First-principles data

* HfNi₂Si₂ in I4/mmm, W(Hf), on 1 of 9 sublattice sites: HSE06 near-Fermi-level density of states (DOS, window half-width ≈ 0.4 eV) 0.336 states/eV per atom
* Ba₃Ta₄O₁₂ in Im-3m: HISS near-Fermi-level density of states (DOS, window half-width ≈ 0.4 eV) 0.139 states/eV per atom
* Ba4LaSn3O12 in Im-3m, Bi substituting for Sn, 1 in 6: HISS near-Fermi-level density of states (DOS, window half-width ≈ 0.4 eV) 0.505 states/eV per atom
* TiPdAu₆ in C2/m, Cd(Pd), on 1 of 4 sublattice sites: HSE06 near-Fermi-level density of states (DOS, window half-width ≈ 0.4 eV) 0.390 states/eV per atom
* LaYAg2 in Fm-3m: r2SCAN+D3(BJ)-ATM near-Fermi-level density of states (DOS, window half-width ≈ 0.4 eV) 0.836 states/eV per atom
* HfZr4TiN6 in P3m1, Se substituting for N (site 1 of 6), 1 in 18: HSE06 near-Fermi-level density of states (DOS, window half-width ≈ 0.4 eV) 0.276 states/eV per atom
* CeRu₂P₂ in I4/mmm, Se(P), on 1 of 10 sublattice sites: PBEsol near-Fermi-level density of states (DOS, window half-width ≈ 0.4 eV) 1.472 states/eV per atom
* Nb₂ZrCr in Cmmm: r²SCAN near-Fermi-level density of states (DOS, window half-width ≈ 0.4 eV) 1.125 states/eV per atom, Hill shear modulus 27.23 GPa, Hill Young's modulus E_H 76.92 GPa, Poisson's ratio (Voigt–Reuss–Hill average) 0.412, aggregate compressional wave velocity V_P 4.847 km s⁻¹, polycrystalline transverse sound velocity 1.872 km s⁻¹
* NiPt₇Sn₈ in P-3m1: r²SCAN (remark: doubtful) near-Fermi-level density of states (DOS, window half-width ≈ 0.4 eV) 0.332 states/eV per atom
* Sc₄RuPd₃ in P4/mmm, Ir(Ru), on 1 of 4 sublattice sites: PBEsol near-Fermi-level density of states (DOS, window half-width ≈ 0.4 eV) 0.561 states/eV per atom
* hcp Fe in P6₃/mmc, Ta(Fe), on 1 of 36 sublattice sites: PBEsol (remark: doubtful: it relaxed to a cell whose proportions differ from the given one's by over 8%) near-Fermi-level density of states (DOS, window half-width ≈ 0.4 eV) 1.262 states/eV per atom, spin polarisation of the electronic states near the Fermi level -0.81 %, total spin magnetic moment of the cell 0.351 μ_B, maximum spin magnetic moment on a single atom 0.934 μ_B
* Ti₁₂SnPb₃ in Imm2: SOGGA11 near-Fermi-level density of states (DOS, window half-width ≈ 0.4 eV) 1.243 states/eV per atom